crystal	symmetry	method	density [g/cm³]	energy above competing phases [meV/atom]	cohesive energy [eV/atom]
Na2Sr4(O2)5	C2/c	r²SCAN	4.09	14	4.22